We ran rev-vdW-DF2 on the band of the Hf-Cl stretch of Cl bonded to Hf (the higher in wavenumber of 2 such; one mode per cell) at the reacting site after the step N-H* + HfCl4 → N-HfCl3* + HCl on monoclinic HfO2(001) surface after amination, with 3.8 bridging NH2 per nm² and 3.8 bridging OH per nm² (lateral cell size 1.1 nm²) (remark: not checked against measurements; the product may have lower forms) and found that its integrated IR absorption intensity per cell, polarised along the surface normal is 16 km/mol.